DFT results

At the r2SCAN meta-GGA level, ZnMnZrS4 (Imma) shows an avg. Bader charge (Zn) of 1.00 e, an avg. Bader charge (Mn) of 1.30 e, an avg. Bader charge (Zr) of 2.22 e and an avg. Bader charge (S) of -1.13 e.
According to r2SCAN meta-GGA, Ca4NiAu (C2/c) has an avg. Bader charge (Ca) of 1.18 e, an avg. Bader charge (Ni) of -2.13 e and an avg. Bader charge (Au) of -2.60 e.
According to r2SCAN+rVV10, C12H38CuO14S8 (P-1) has an avg. Bader charge (Cu) of 1.28 e, an avg. Bader charge (H) of 0.12 e, an avg. Bader charge (C) of -0.22 e, an avg. Bader charge (O) of -1.36 e and an avg. Bader charge (S) of 1.95 e.
At the r2SCAN+rVV10 level, Cs2CeP2S7 (C2) shows an avg. Bader charge (Cs) of 0.83 e, an avg. Bader charge (Ce) of 1.93 e, an avg. Bader charge (P) of 1.49 e and an avg. Bader charge (S) of -0.94 e.
According to r2SCAN meta-GGA, RbBe4(BO3)3 (Pnma) has an avg. Bader charge (Rb) of 0.89 e, an avg. Bader charge (Be) of 1.76 e, an avg. Bader charge (B) of 2.42 e and an avg. Bader charge (O) of -1.69 e.
At the r2SCAN meta-GGA level, LaTaVGe2 (I-4m2) shows an avg. Bader charge (La) of 1.48 e, an avg. Bader charge (Ta) of 0.55 e, an avg. Bader charge (V) of 0.67 e and an avg. Bader charge (Ge) of -1.35 e.
At the r2SCAN meta-GGA level, ScAu2Sn (Cmcm) shows an avg. Bader charge (Sc) of 1.68 e, an avg. Bader charge (Au) of -1.06 e and an avg. Bader charge (Sn) of 0.44 e.
According to r2SCAN+rVV10, C6H8Ag5N3O11S2 (C2/m) has an avg. Bader charge (Ag) of 0.68 e, an avg. Bader charge (C) of 0.16 e, an avg. Bader charge (O) of -1.13 e, an avg. Bader charge (N) of -0.46 e, an avg. Bader charge (H) of 0.35 e and an avg. Bader charge (S) of 3.33 e.